DFT results

DFT (r2SCAN) run on MgYAl in P31m, Ga substituting for Al (next to 3 Mg and 6 Y), 1 in 9 finished: unit-cell parameter a = 7.354 Å, lattice constant c = 4.533 Å, mean distance between the dopant and its 9 nearest neighbours = 3.025 Å, relative change in mean atomic volume = -0.584 %
r²SCAN+rVV10 run on Ba2HfS2Se2 in I4/mmm, (001) surface, 16.2 Å film finished: theoretical E_gap = 1.0 eV
DFT (PBEsol) run on SrZnRhSn2 in No. 129 finished: minimum optical phonon frequency ω_min at the Γ point (imaginary modes negative) = 30.84 cm⁻¹
hybrid DFT (HSE06) run on Sr3Pt4Zn4 in No. 12, In dopant on a Zn site (4-fold site), substituted fraction x = 1/12 finished: electronic density of states near the Fermi level (within about 0.4 eV) = 0.301 states/eV per atom
hybrid DFT (HSE06) run on LiLa2O3H in Immm, (010) surface, 3.7 Å film finished: surface formation energy = 0.8 J/m²
r²SCAN+D4 run on Hg5Se3Te2 in Imm2, (010) surface, 11.1 Å film finished: ionization potential (IP) = 5.2 eV
DFT (PBEsol) run on Li2B2S5 in No. 63, Sb dopant on a S site (site 1 of 3), substituted fraction x = 1/30 finished: net magnetic moment of the simulation cell (spin only) = 1 μB, maximum local spin moment = 0.174 μB
rVV10 run on LiCrBr4 in No. 10, freestanding sheet, thickness of 3 layers finished: net spin moment = 0.5 μ_B/atom
DFT (r2SCAN) run on Co2AgAl4(11-20) slab in No. 166, 4.2 Å thin film finished: theoretical E_gap = 0.0 eV
DFT (r2SCAN) run on La4SbAs2Te in P2/m, neutral Sb vacancy, 32-atom cell finished: electronic density of states near the Fermi level (within about 0.4 eV) = 0.435 states/eV per atom
DFT (r2SCAN) run on SrLa2Bi9 in No. 123 finished: electronic density of states near the Fermi level (within about 0.4 eV) = 0.516 states/eV per atom
hybrid DFT (HSE06) run on Ta15Nb in No. 65, Ti dopant on a Ta site (site 2 of 7), substituted fraction x = 1/45 finished: electronic density of states near the Fermi level (within about 0.4 eV) = 1.093 states/eV per atom